Simulation summary

sulvanite-type Cu3NbS4 (P-43m)
functional: HSE
magnetic moment per atom: 0.00 Bohr magnetons per atom